Computed values

P in place of N at the 180° domain wall on (10-10) in wurtzite AlN, the zigzag inversion boundary IDB*, charge 0, one defect per 93 Å² of wall / r2SCAN+rVV10 / shortest bond distance around P at the energetically preferred domain-wall site 2.18 Å / AIM charge of P (Bader partitioning) at its optimal site at the domain wall -2.37 e / shortest bond length of P in the energetically favored domain 2.18 Å / Bader charge on P in the energetically favoured domain -2.37 e